Computed values

When dissociative electron capture by gaseous SiH2F2 to give SiHF2 + H⁻ is calculated with r2SCAN-D4//ωB97X-D3(BJ) (remark: not checked against measurements), the thermochemical threshold at 0 K is 3.19 eV.

We ran DD-r2SCAN on a defect pair of a N substitutional on O and an O-site vacancy (NO–VO) in InGaZnO4 (P2/m) (with its cations ordered, on the O site with 2 Ga + 2 Zn neighbours at a mean 1.99 Å and the O site with 2 Ga + 2 Zn neighbours at a mean 1.99 Å, net spin 1 μB at charge +2 and 0 μB at charge +1, in a metastable form at charge +2) (remark: the pair isn't bound at some charges) and found that its charge-state transition level (2+/+) referenced to the VBM is 1.24 eV and its charge-state transition level (2+/+) under the CBM is 2.84 eV.

When a free-standing (110) slab of tetragonal (P42/nmc) Hf0.5Zr0.5O2 with 6 cation layers (indexed on a 3.6 × 3.6 × 5.2 Å cell, Hf and Zr in alternate planes, bare) is calculated with one-shot HSE06 on r2SCAN+rVV10 orbitals and geometries (remark: this method missed its lab check; it may have no barrier to the lower form; only metastable; the k-mesh can miss a band edge), the mean bulk-based ionization potential (IP) of the top and bottom surfaces is 8.88 eV.

When a Si interstitial defect (Si_i) in Ge (charge +2, no free-carrier scattering) is calculated with HSE06 (partly with r2SCAN force constants) + T-matrix and Boltzmann transport (remark: the same calculation in r2SCAN missed its lab check on dopants that give free carriers; from a small supercell, whose images affect the defect strongly), the lattice thermal conductivity κ_L (300 K, 1e17 defects/cm³) is 66.4 W/m·K, the phonon heat conductivity for 1 × 10¹⁸ defects per cubic centimetre at 300 K is 65.9 W/m·K, the k_L (300 K, defect conc. 1e19 cm⁻³) is 61.8 W/m·K, the phonon thermal conductivity at 300 K and a defect density of 1 × 10²⁰ cm⁻³ is 46.5 W/m·K and the phonon thermal conductivity at 300 K and a defect density of 1 × 10²¹ cm⁻³ is 26.7 W/m·K.

When polar orthorhombic (Pca21) HfO2 with Er on 6.25% of the cation sites and compensating vacancies on 1.56% of the O sites ((111) film at 0% biaxial strain, one quasi-random Hf30Er2O63 cell) is calculated with LDA (remark: not checked against measurements; 4f levels left out), the calculated band gap E_g (counting any defect levels) is 3.4 eV.

We ran r2SCAN ΔSCF on r2SCAN+rVV10 geometries on an F atom (bonded to Al and Ru of the surface) of reacted CF (split into C (on Al and Ru) and F (on Al and Ru)) on clean RuAl(110) surface (coverage 1.00 per nm²) (remark: its lab check passed, but had no case like this; other products may be lower) and found that its F 1s core-electron binding energy (CEBE) from E_F on a scale anchored to one measured line is 684.21 eV.

We ran r2SCAN+rVV10 on the reaction Ge2H6 → GeH2(GeH3)* + H* on Si0.5Ge0.5(100)-(2×1), with one Cl on each dimer atom (1.22 nm² cell) (remark: one random arrangement of the alloy) and found that its interatomic distance across the newly formed Ge–Si bond in the relaxed product is 2.40 Å and its interatomic distance across the newly formed H–Ge bond in the relaxed product is 1.56 Å.

We ran HSE06 on a Ge substitutional on B (GeB) in hexagonal BN and found that its shortest Ge–N bond length, q = +1 is 1.73 Å, its Ge displacement from the ideal lattice site, charge state +1 is 0.88 Å, its shortest Ge–N bond length, q = 0 is 1.78 Å, its Ge displacement from the ideal lattice site, charge state 0 is 0.71 Å, its shortest Ge–N bond length, q = -1 is 1.87 Å and its Ge displacement from the ideal lattice site, charge state -1 is 0.77 Å.